methylated a-SiO2 representing SiOCH, with surface densities of 2.8 nm⁻² for Si-CH3 and 1.4 nm⁻² for OH, reaction O-H* + Ru(EtCp)2 → O-Ru(EtCp)* + EtCpH (Ru(EtCp)2 = bis(ethylcyclopentadienyl)ruthenium) at a full inhibitor layer of (dimethylamino)trimethylsilane (bound by SiMe3(NMe2) + H* → SiC3H9* + C2H7N; 0.7 per nm²), 1.45 nm² surface unit cell, gas-phase pressure of 10 Pa; transition-state theory on r2SCAN+rVV10 (remark: not checked against measurements; one patch of a glass that a learned potential made; the slab may have a lower form; with estimated vibrations); log10 of the rate coefficient for desorption of the gaseous product in s⁻¹ at 250 °C: 6.6; log10 of the reaction probability per impingement at T = 250 °C: -23.3